DFT results

When WCo2Be [Fm-3m] is calculated with r2SCAN, the B_0 is 247 GPa. We ran r2SCAN on CoNi3Pt2 [Pm] and found that its B_0 is 213 GPa. We ran r2SCAN+rVV10 on TlAgZnSiS4 [I-4] and found that its B_0 is 53 GPa. When Hf2C [Fd-3m] is calculated with r2SCAN, the B_0 is 153 GPa. When Sm2MnInO6 [P21/c] is calculated with r2SCAN+U, the B_0 is 147 GPa. When Rb2BiInS4 [P2/c] is calculated with r2SCAN+rVV10, the B_0 is 47 GPa. When Sc3As2Se [Immm] is calculated with PBEsol, the B_0 is 92 GPa. We ran r2SCAN on Na15Mg4Al7Sn4O30 [C2] and found that its B_0 is 126 GPa. We ran r2SCAN on TaPtGa [F-43m] and found that its B_0 is 194 GPa. When HfFe [Pm-3m] is calculated with r2SCAN, the B_0 is 157 GPa. We ran r2SCAN+D4 on Hf2GeTe2 [P63/mmc] and found that its B_0 is 39 GPa. When Pt6Ga5Al [P-62m] is calculated with r2SCAN, the B_0 is 158 GPa. We ran r2SCAN+rVV10 on Sr4AsTe2Br [I4/mmm] and found that its B_0 is 35 GPa. When LuHf2ZrN5 [Cmc21] is calculated with r2SCAN, the B_0 is 220 GPa. When CuAlO(AsO4) [P21/m] is calculated with r2SCAN+U+rVV10, the B_0 is 53 GPa. When Y2Si2O7 [C2/c] is calculated with r2SCAN+rVV10, the B_0 is 125 GPa. When Y2Si2O7 (γ, P21/c) is measured, the bulk modulus is 112 GPa (ceramic).